## trigonal ZrSnS$_4$ (P$\bar{3}$m1, #164), 1/1 superlattice
rev-vdW-DF2 results
remark: doubtful: two programs disagree under rev-vdW-DF2
lattice thermal conductivity along the c axis at 300 K: 1.906 W/(m K)

## triclinic Mg$_3$Hf$_4$Zr$_2$ (P$\bar{1}$, #2)
r²SCAN results
lowest optical phonon at the zone centre (negative if imaginary): 80.91 cm⁻¹